Simulation summary

The (10-14) surface of AgNiO8S2 (space group #148) (top layer O, then O and O, from the bulk band edges) was studied in HSE06 hybrid DFT, where its IP equals 8.62 eV.
Al3As4In (space group #215) was studied in r2SCAN meta-GGA, where its ΔH_f equals -0.56 eV/atom.
Zn on Ga's site next to a vacancy of Ga in zinc-blende GaP (space group F-43m) was studied in HSE06 hybrid DFT (remark: the host may rearrange around Zn_Ga–v_Ga(-2); Zn_Ga–v_Ga can rearrange into a lower defect; another spin is within 0.1 eV), where its total magnetic moment in charge state -2 equals 0 μ_B.
Within HSE06 hybrid DFT, a Sb monovacancy in AgK2O9Sb3 (space group #201) is found to have a (0/+) CTL above the VBM of 0.36 eV, a (0/+) CTL below the CBM of 2.56 eV, a (−/0) CTL above the VBM of 1.05 eV, a (−/0) CTL below the CBM of 1.87 eV, a (2−/−) CTL above the VBM of 1.77 eV and a (2−/−) CTL below the CBM of 1.15 eV.
A Sc-on-Mg substitution next to an O monovacancy in MgO was studied in PBE0, where its (2+/3+) CTL above the VBM equals 2.28 eV, its (+/2+) CTL above the VBM equals 3.53 eV and its (0/+) CTL above the VBM equals 6.10 eV.
An interstitial H atom in CsErSe3Zn (space group #63) was studied in r2SCAN+rVV10 with HSE06 band edges (remark: 4f levels left out), where its (−/+) CTL above the VBM equals 1.68 eV and its (−/+) CTL below the CBM equals 1.37 eV.
A Sb-on-In antisite defect in AlIn3Sb4 (space group #121) (site 4d at 0 0.5 0.25, in the growth that favours it most) was studied in r2SCAN+rVV10 with HSE06 band edges (remark: further charges may be stable), where its defect formation energy E^f for a mid-gap Fermi level equals 1.26 eV.
V on Hf's site in HfTiO4 (space group P-1) was studied in HSE06 hybrid DFT (remark: further charges may be stable), where its (0/+) CTL above the VBM equals 2.02 eV, its (0/+) CTL below the CBM equals 2.93 eV, its (−/0) CTL above the VBM equals 2.52 eV, its (−/0) CTL below the CBM equals 2.43 eV, its (2−/−) CTL above the VBM equals 4.09 eV and its (2−/−) CTL below the CBM equals 0.87 eV.
Within r2SCAN meta-GGA, the (111) surface of Cu4InTb (space group #216) (top layer In, then Cu) is found to have a workfunction of 4.64 eV.
GeMoO4 (space group #109) was studied in r2SCAN meta-GGA, where its site-projected magnetic moment of Mo equals 1.09 μ_B.
The (100) surface of Mg5Zn (space group #123) (top layer Mg (out of 3 Mg), then Mg2Zn and, on the other side, top layer 2 Mg (out of 3 Mg), then Mg2Zn) was studied in r2SCAN meta-GGA, where its mean E_surf equals 0.82 J/m² and its mean direction-averaged surface stress (tensile positive) equals 1.0 N/m.
The (110) surface of BaNiS2 (space group #129) (top layer a half layer of S, then BaNiS) was studied in r2SCAN meta-GGA, where its outward shift δz of outer S atoms with respect to mid-slab equals -0.14 Å.
Within r2SCAN meta-GGA, the (110) surface of CFeMgY2 (space group #123) (top layer a half layer of Y, then MgFeC) is found to have a γ_surf of 1.36 J/m².
Within r2SCAN with HSE06 band edges, a C-on-N substitution in CaGeMg3N4 (space group #8) (site 2a at 0.14 0 0.54) is found to have a full width at half maximum of the emission band at room temperature for electron capture at charge 0 of 0.52 eV.
Within r2SCAN meta-GGA, a random alloy of SrW0.25Mo0.75O4 (space group I41/a) is found to have an average tungsten–oxygen nearest-neighbour (NN) separation of 1.79 Å and an average molybdenum–oxygen nearest-neighbour (NN) separation of 1.77 Å.
A N-on-O substitution in O6Sc2Te (space group #136) (site 8j at 0.31 0.31 0.35, in the growth that favours it most) was studied in r2SCAN with HSE06 band edges, where its defect formation energy E^f for a mid-gap Fermi level equals 4.49 eV.